First-principles data

According to DD-RSH-CAM, silicon replacing fluorine ($\mathrm{Si_{F}}$) in β-YF$_3$ (4c site, 3 Y and 8 F neighbors at an average distance of 2.63 Å) (remark: this charge state isn't settled) has a nearest-neighbor Si-F distance (charge state 0) of 1.85 Å, an off-centre displacement of the Si atom at charge 0 of 0.65 Å, a nearest-neighbor Si-Y distance (charge state -1) of 2.60 Å, an off-centre displacement of the Si atom at charge -1 of 0.29 Å, a nearest-neighbor Si-Y distance (charge state -2) of 2.67 Å and an off-centre displacement of the Si atom at charge -2 of 1.10 Å.